r2SCAN gives tetragonal OsPt3Si2 (P-4m2, tetragonal) a cell volume per atom of 15.2 A^3/atom.